| compound | symmetry | case | theory | remark | substitution energy [eV] |
|---|---|---|---|---|---|
| cubic aluminium arsenide | - | substitutional iron on the aluminum site, 1 out of 27 | r²SCAN+rVV10 | - | 2.08 |
| NbPd14Zn | P4/mmm, no. 123 | substitutional lithium on the palladium site (site 1 of 5), 1 out of 28 | r2SCAN | - | -0.92 |
| BaNi2As2O8 | R-3 | In substituting for Ni, 1 in 8 | r²SCAN+rVV10 | doubtful: it includes the strain energy of another functional's geometry | 0.83 |
| Sr3In11 | C2/m, no. 12 | substitutional germanium on the indium site (10-fold site), 1 out of 22 | PET-OMat-S (machine-learned potential) | - | 0.31 |
| Al4B2As3Sb3 | Cm, no. 8 | substitutional bismuth on the antimony site (site 2 of 3), 1 out of 9 | r²SCAN+D3(BJ)-ATM | - | 0.79 |
| ScPdAg | I4mm, no. 107 | substitutional cobalt on the palladium site, 1 out of 9 | PBEsol | - | 1.79 |
| Sr3AlO | Pm-3m, no. 221 | substitutional nitrogen on the oxygen site, 1 out of 8 | MACE-MPA-0 (machine-learned potential) | - | 4.14 |
| AlB2-type magnesium diboride | P6/mmm, no. 191 | substitutional tin on the magnesium site, 1 out of 24 | HSE06 | doubtful: it includes the strain energy of another functional's geometry | 2.11 |
| K2PbZrTe4 | P2/m, no. 10 | substitutional titanium on the zirconium site, 1 out of 4 | HSE06 | - | 1.20 |
| β1-trinickel silicide | - | substitutional indium on the nickel site, 1 out of 24 | r²SCAN-L | doubtful: it includes the strain energy of another functional's geometry | 2.02 |
| SrAg3Al2 | P6/mmm, no. 191 | substitutional indium on the silver site, 1 out of 18 | PET-OMAD-S (machine-learned potential) | - | 0.16 |
| wurtzite zinc monosulfide | - | substitutional carbon on the zinc site, 1 out of 24 | SOGGA | doubtful: it includes the strain energy of another functional's geometry | 6.05 |
| 2H-aluminium nitride | - | substitutional selenium on the nitrogen site, 1 out of 24 | PET-OMat-S (machine-learned potential) | - | 3.88 |
| In4AlPAs4 | I-4m2 | Zn substituting for In (next to 2 As and 2 P), 1 in 12 | PET-OMAD-S (machine-learned potential) | - | 0.36 |
| Sc3PdAg3O8 | C2/m, no. 12 | substitutional copper on the silver site (site 2 of 2), 1 out of 6 | r²SCAN+D3(BJ) | - | -0.19 |
| Si4Ge3Sn | Cmm2, no. 35 | substitutional cobalt on the silicon site (next to 1 Ge, 2 Si and 1 Sn), 1 out of 16 | BEEF-vdW | doubtful: it includes the strain energy of another functional's geometry | 1.26 |